{"formula": "monoclinic ZrO2", "sg": "P21/c", "case": "La on Zr's site next to Ti on Zr's site, charge 0, spin 1/2, about C1 symmetry, nucleus: Ti with 6 O at 1.85 to 2.14 Å, part of the defect, 2.89 Å from the atom with the most spin", "xc": "PBEsol on HSE06 geometries", "remark": "transition-metal guests' couplings missed their lab check; a lower, rearranged state exists", "isotropic HFCC of titanium-47 [MHz]": 1.43, "dipolar hyperfine constant T for ⁴⁷Ti (A∥ = a_iso + 2T) [MHz]": -0.22}
{"formula": "wurtzite AlN", "sg": "P63mc", "case": "Sc on Al's site next to Ti on Al's site, charge -1, spin 1, about Cs symmetry, nucleus: Ti with 4 N at 2.03 to 2.22 Å, part of the defect and with the most spin", "xc": "r²SCAN on HSE06 geometries", "remark": "transition-metal guests' couplings missed their lab check; much of the isotropic part may be the PAW potential's error; the orbital term is left out, and may be large; in a test radical the isotropic part was over 25% off the all-electron value", "isotropic HFCC of titanium-47 [MHz]": 7.21}
{"formula": "4H-SiC", "case": "complex of substitutional Sc on the Si site and substitutional Ti on the Si site, 4H polytype, charge 0, spin 1/2, on the quasi-cubic site of Si and the quasi-cubic site of Si, about C1 symmetry, nucleus: Ti with 4 C at 1.93 to 2.02 Å, part of the defect, 5.13 Å from the atom with the most spin", "xc": "PBEsol on HSE06 geometries", "remark": "transition-metal guests' couplings missed their lab check", "isotropic HFCC of titanium-47 [MHz]": -0.48, "dipolar hyperfine constant T for ⁴⁷Ti (A∥ = a_iso + 2T) [MHz]": 0.04}
{"formula": "o-HfO₂", "sg": "Pca2₁, orthorhombic", "case": "complex of substitutional Ti on the Hf site and substitutional Zr on the Hf site, charge -1, spin 1/2, about C1 symmetry, nucleus: Ti with 7 O at 2.03 to 2.39 Å, part of the defect and with the most spin", "xc": "DD-PBE0 on HSE06 geometries", "remark": "transition-metal guests' couplings missed their lab check; much of the isotropic part may be the PAW potential's error; the electron may be partly the host's own; the orbital term is left out, and may be large", "isotropic HFCC of titanium-47 [MHz]": 43.1}
{"formula": "tetragonal SrTiO3", "sg": "I4/mcm", "case": "Rh on Ti's site, charge 0, spin 1/2, about C1 symmetry, nucleus: Ti with 6 O at 1.87 to 2.04 Å, 3.95 Å from the atom with the most spin", "xc": "DD-PBE0 on HSE06 geometries", "remark": "hardly checked against measurements for such a metal; some of the distortion may be the host's own", "isotropic HFCC of titanium-47 [MHz]": 0.68, "dipolar hyperfine constant T for ⁴⁷Ti (A∥ = a_iso + 2T) [MHz]": 0.01}
{"formula": "rutile TiO₂", "sg": "P4₂/mnm, tetragonal", "case": "complex of substitutional Ga on the Ti site and an O vacancy defect, charge 0, spin 1/2, about C1 symmetry, nucleus: Ti with 6 O at 1.86 to 2.03 Å, 2.83 Å from the atom with the most spin", "xc": "HSE", "remark": "hardly checked against measurements for such a metal; the defect's images may have set the spin's place; much of the isotropic part may be the PAW potential's error; the orbital term is left out, and may be large", "isotropic HFCC of titanium-47 [MHz]": 2.08}
{"formula": "HfZrO₄", "sg": "Pc, monoclinic", "case": "complex of substitutional Ti on the Hf site and the H interstitial, polar orthorhombic phase, Hf and Zr in alternate (001) planes, charge -2, spin 1/2, about C1 symmetry, nucleus: Ti with 7 O at 2.05 to 2.51 Å, part of the defect and with the most spin", "xc": "PBEsol on HSE06 geometries", "remark": "transition-metal guests' couplings missed their lab check; much of the isotropic part may be the PAW potential's error; the orbital term is left out, and may be large", "isotropic HFCC of titanium-47 [MHz]": 35.8}